Computed values

rhombohedral PbZnSiS4 (R3m, #160) (3 GPa) was studied in optB88-vdW, where its cell volume per atom equals 22 A^3/atom.
rhombohedral ScGaO3 (R3c, #161) (+1% equibiaxial strain in (0001)) was studied in PET-MAD-S 1.6+D3(BJ) (machine-learned potential), where its E(ε) − E(0) equals 2.676 meV atom⁻¹ and its direction-averaged in-plane stress σip (positive for tension) equals 4.005 GPa.
Within rigid-ion Morse (force field), tetragonal Sr3Ti2ZrO9 (P4/mmm, #123) (remark: without LO-TO splitting) is found to have a maximum zone-center phonon frequency (no LO-TO splitting) of 1021 1/cm.
monoclinic NbTi2Si2Ge (P2/m, #10) (+1.5% equibiaxial strain in (001)) was studied in rSCAN, where its mean density of states in a window of roughly ±0.2 eV centred on EF equals 0.463 states/eV per atom.